Simulation summary

elementary step HCO* + * → CH* + O* on C54-TiSi2(111) with Si termination
functional: r2SCAN+rVV10//rev-vdW-DF2
remark: the same calculation in rev-vdW-DF2 missed its lab check; the surface itself rearranges; no saddle, as the path falls straight to the products
top of the proposed energy profile, referenced to the adsorbed reactant: 0.37 eV